Simulation summary

SevenNet-l3i5 (machine-learned potential) gives rhombohedral HgCdS₂ in R3m ((10-10) plane strained biaxially by +1.5%) a volume of 27.0 Å^3/atom.

PET-OMat-S (machine-learned potential) predicts that tetragonal MoW₅Nb₄ in P4/mmm (-1.6% uniaxial deformation along [100]) has a volume of 16.8 Å^3/atom.